Computed values

Task: estimate the r2SCAN+rVV10 result for 1L phosphorene supported on Al(110).
Answer: sheet-induced vacuum level shift 0.514 eV

Task: estimate the r2SCAN+rVV10 result for 1L PtTe2 supported on Ir(110).
Answer: sheet-induced vacuum level shift -0.355 eV